Computed values

Within r2SCAN+U, cubic potassium barium chromium fluoride KBaCrF₆ (F4̄3m) is found to have a theoretical smallest direct gap of 4.33 eV.